r2SCAN + harmonic transition-state theory predicts that near-interface trivalent germanium (two Ge back bonds, one O back bond), Al₂O₃ on Ge(001) (0.3 Å into the Ge from interface 2, the lower (001) face of Ge against Al2O3, total charge 0, reaction: Ge-H → bare Ge + H on a nearby anion) (remark: one path at one site in one model; the products have a lower arrangement; only H's modes are counted; no tunnelling; not checked against measurements) has a kinetic isotope effect on the reverse rate constant, kH/kD, at 125 °C of 3.6 and a kinetic isotope effect on the reverse rate constant, kH/kD, at 400 °C of 2.3. LAK with a full core hole on r2SCAN geometries predicts that an O atom (neighbours Zn at 1.95 Å (which has 4 O), Zn at 1.96 Å (5 O), In at 2.21 Å (6 O), In at 2.28 Å (6 O)) in InGaZnO₄ (amorphous, low density, 5.53 g/cm³) (defect-free, quenched sample 8, 1 eV broadening, energy scale calibrated to ZnO's measured peak) (remark: such values missed their lab check; a learned potential made the glass) has an O K-edge absorption threshold (taken at a cross-section of 0.25 Mb) of 531.89 eV, an E_centroid (O K-edge XAS, 528–548 eV) of 538.47 eV, a photon energy of the 1st of 2 absorption maxima at the oxygen K edge of 534.0 eV and an O K-edge XAS peak position (peak 2 of 2) of 538.7 eV. ωB97M-V/SMD//B3LYP-D4 predicts that Ti(OH)₃-OSi(OH)₃ (cluster model of titanium silicate) undergoing acid hydrolysis of its Ti-O bond by H₃O⁺ in water (3 further explicit waters, etchant at 1 mol/L, hydrolysis) (remark: this method missed its lab check; includes the metal's uptake of water; the metal may hold too few waters; forms with a further bridge, which can be much lower, were left out) has a G(reactant complex) − G(separated reactants) at 25 °C of -8.2 kJ/mol, a Gibbs free energy of activation for Ti–O bond cleavage at 25 °C relative to the separated reactants of 25.6 kJ/mol and a product-complex free energy at 25 °C, referenced to the free reactants of 13.1 kJ/mol. RPBE predicts that Se on the S site complexed with an interstitial H atom (Se_S–Hᵢ) in molybdenite (MoS₂) (P6₃/mmc, no. 194) (2H polytype, at the measured lattice, charge +1, C3v symmetry) has a d(H–S) at the defect of 1.371 Å.